r²SCAN run on am-InGaZnO₄, O atom (bonded to 1 In, 2 Ga and 1 Zn; 3.75 Å from the defect) at interstitial H (charge -1; as a hydroxyl; nearest metals Ga at 2.3 Å, Ga at 2.4 Å, Zn at 2.4 Å, In at 2.6 Å and Zn at 2.7 Å) (remark: such values missed their lab check; a learned potential made the glass; it may ionize in a larger cell; metals trap two of the electrons, and in HSE06 such forms are almost never as stable as charge +1; includes a lasting rearrangement of the glass) finished: electric quadrupole coupling constant C_Q of the O-17 nucleus = 3.94 MHz, electric field gradient asymmetry parameter = 0.86